DFT results

Calculations on monoclinic Ga₂Y₄Ge₅ in P2/m, No. 10 with r2SCAN meta-GGA yield a Vzz at the Ga nucleus of 3.12 ×10²¹ V/m², an electric field gradient asymmetry η at the gallium nucleus of 0.65, an absolute value of the nuclear quadrupole coupling constant of gallium of 12.9 MHz and a highest zero-field quadrupole resonance frequency of the Ga nuclei of 6.88 MHz.
With r2SCAN meta-GGA, we obtain for tetragonal CuRh₃Hf₄ in I4/mmm, No. 139 an imaginary part of the interband dielectric function at 3 eV of 7.9 and an imaginary part of the interband dielectric function at 5 eV of 13.
With r²SCAN+rVV10, we obtain for C12H10HgSe2 in P21/c an electron effective mass along [010] of 1.3 m0, a c-axis electron effective mass of 2.7 m0 and an electron effective mass m* parallel to the reciprocal axis a* of 23 m0.
Calculations on tetragonal Au₂YLa in P4/mmm, No. 123 with r2SCAN meta-GGA yield a plasma energy ħω_p of 4.97 eV, a vF,rms of 6.34 ×10⁵ m/s, a ρ·λ of 13.2 ×10⁻¹⁶ Ω m², a lowest plasma frequency ωp of 4.71 eV, a highest plasma frequency ωp in any direction of 5.46 eV and a ρλ product along the best axis of 11.0 ×10⁻¹⁶ Ω m².
With r²SCAN+rVV10, we obtain for orthorhombic AsTe₂ in Pnma, No. 62 a DOS(EF) (with SOC) of 0.32 per eV per atom.
With r²SCAN+rVV10, we obtain for rhombohedral CuAsTeSe in R3m, No. 160 an in-plane (ab) hole effective mass of 0.35 m0 and a hole effective mass along the c axis of 0.56 m0.
With r2SCAN meta-GGA, we obtain for the 119Sn Mössbauer spectrum of Y12Co6Sn in Im-3 a Sn isomer shift relative to CaSnO₃ or SnO₂ of 1.67 mm/s and an electric quadrupole splitting at the tin nucleus of 0.00 mm/s.
With r2SCAN meta-GGA, we obtain for orthorhombic SnAg₂Sr₃ in Cmmm, No. 65 (remark: metallic, and in good metals electrons carry most of the heat) a B/G of 1.68, a speed of sound (longitudinal) of 3.30 km s⁻¹, a shear wave velocity of 1.90 km s⁻¹, an average elastic wave velocity vm of 2.11 km s⁻¹, a Debye characteristic temperature of 201 K and a minimum lattice thermal conductivity κ_min of 0.40 W/m-K.
With r2SCAN meta-GGA, we obtain for rhombohedral Al₄Pt₂Ni in R3̄m, No. 166 an atomic volume of 14.8 Å3/atom.
Calculations on monoclinic Sn₅Ni₂Sc₄ in P2/m, No. 10 with r2SCAN meta-GGA yield a reflectivity (450 nm) of 55 %, a reflectivity (550 nm) of 58 %, a reflectivity (633 nm) of 61 % and a reflectivity (650 nm) of 62 %.
With HSE06 hybrid DFT, we obtain for triclinic Fe₂PbKI₈ in P1, No. 1 a calculated energy gap of 1.77 eV.
With r2SCAN meta-GGA, we obtain for Ca2CdO2Cl2 in C2/m a calculated Eg^dir of 4.12 eV.